First-principles data

rMS-RPBEl run on La3CrAl3Ge2 in P-62m finished: magnetic moment per atom = 0.32 μB per atom
DFT-PBEsol run on VS in P-6m2, (11-20) surface, 10.9 Å film finished: magnetic moment per atom = 0.24 μB per atom